Calculated properties

Q: What does r2SCAN+rVV10 give for Cr3ScAs3 (P4/nmm) (remark: the magnetic order is undecided)?
A: The largest atomic moment is 3.33 μB, the magnetisation is 0.00 T, the size of the spin polarisation at Fermi level is 0.00 % and the lead of parallel spins over the best other order is -123 meV per magnetic atom.

Task: estimate the derived from r2SCAN and from diffusion Monte Carlo on cohesion (with LDA's fixed nodes) result for B2O3-II.
Answer: cohesive energy per volume by diffusion Monte Carlo 0.899 eV/Å³